First-principles data

At the r2SCAN+rVV10 level, LiTlHPO3 [C2] shows a heat of formation of -1.8 eV/atom.

At the hybrid DFT (HSE06) level, NaScO2 [C2/c] shows a computed band gap of 5.6 eV.

According to r2SCAN+rVV10 with independent particles and r2SCAN+rVV10's gap, where absorption reaches 1 per μm, CsPdPtSe3 [C2/m] (gap: own, wavelength: 589, thickness: 500) has an absorption onset (α = 1 μm⁻¹) of 0.83 eV.

According to DFT (r2SCAN), anatase TiO2 (temperature: 300, grain: 20) has a lattice thermal conductivity along the most conductive direction at room temperature (BTE, r2SCAN) of 11.97 W/m-K, a directionally averaged lattice thermal conductivity κl at room temperature for a monoisotopic composition (Peierls–Boltzmann equation, r2SCAN) of 10.44 W/m-K, a four-phonon (4ph) share of scattering among the phonons responsible for heat transport at room temperature from the Peierls–Boltzmann equation in r2SCAN of 13 % and a Λ at κ_cum/κL = 0.5 (r2SCAN phonon BTE, 300 K) of 24.8 nm.